Simulation summary

Ir7Ga (Fm-3m), neutral Ga vacancy, 32-atom cell, Ga-rich by optB88-vdW (remark: doubtful: it includes the strain energy of another functional's geometry) -> formation energy 1.66 eV
GaIn3Sc2N6 (P3m1), neutral gallium-on-indium antisite defect (site 1 of 3), 36-atom cell, from the pure elements by r2SCAN meta-GGA -> formation energy -0.18 eV
CuYSi (Pmmm), neutral vacant copper site, 24-atom cell, from the pure elements by GGA-PBEsol -> formation energy 1.48 eV
KBC4N4 (I4_1/a), neutral vacant carbon site, 40-atom cell, from the pure elements by HSE06 hybrid DFT (remark: doubtful: it includes the strain energy of another functional's geometry) -> formation energy 2.46 eV